DFT results

We ran DFT (PBE) on the (100) surface of PtNiSi2 (Pmn21) (5.3 Å film) and found that its WF is 4.67 eV. We ran r2SCAN+D3(BJ) on a freestanding sheet of rhombohedral ZnIn2S4 (R3m) (2-layer) (remark: doubtful) and found that its WF is 7.15 eV. We ran DFT (PBEsol) on a (11-20)-oriented surface of BiSbTe (P3m1) (8.8 Å slab) and found that its WF is 4.11 eV. We ran DFT (PBE) on the (110) surface of Li3In (Fm-3m) (4.7 Å film) and found that its WF is 3.13 eV.